RPBE//rev-vdW-DF2 predicts that AlH(CH3)I adsorbed on Al/Cu-terminated η2-CuAl(001) (axes b < c < a) (remark: the same calculation in rev-vdW-DF2 missed its lab check) has an E_ads (negative if bound) of -1.44 eV and a formation energy taking Al(s), CH4(g), HI(g) and H2(g) as the reference states of -1.34 eV.
HSE06 predicts that the Zr_Al-Ga_Al complex in corundum (alumina) (charge 0, spin 1/2, about C1 symmetry, nucleus: Ga with 6 O at 1.89 to 2.08 Å, part of the defect, 2.85 Å from the atom with the most spin) (remark: this charge is never the stable one; the isotropic part lacks core polarization) has an isotropic hf interaction constant a of ⁶⁹Ga of -8.51 MHz and a ⁶⁹Ga anisotropic hyperfine parameter b (A∥ = a + 2b) of 0.88 MHz.
HSE06 gives the V_Ga-Sc_Ga complex in gallium nitride (GaN) (charge -1, spin 1, about Cs symmetry, nucleus: Ga with 4 N at 1.92 to 1.96 Å, 1.92 Å from the atom with the most spin, mean of 2 alike) a C_Q(⁶⁹Ga) of 13.2 MHz, an EFG asymmetry (V_xx − V_yy)/V_zz of 0.21, a net spin within the atom's Voronoi cell of -0.005 electrons, a spin-up minus spin-down s occupation in the atom's PAW sphere of -0.006 electrons, an atomic p spin population ρ_p (PAW sphere) of -0.011 electrons and an atomic d spin population ρ_d (PAW sphere) of 0.009 electrons.
r²SCAN on HSE06 geometries predicts that the Be_C-Al_C complex in cubic diamond (carbon) (charge 0, spin 1/2, about Cs symmetry, nucleus: C with 3 C at 1.51 to 1.58 Å, 1 Be at 1.64 Å and 1 Al at 2.17 Å, 4.11 Å from the atom with the most spin) has a net spin within the atom's Voronoi cell of 0.034 electrons.